DFT results

Q: What does PBE+D3 give for CaLa in #123 (1/1 SL)?
A: The electronic density of states near the Fermi level (within about 0.4 eV) is 1.717 states/eV per atom.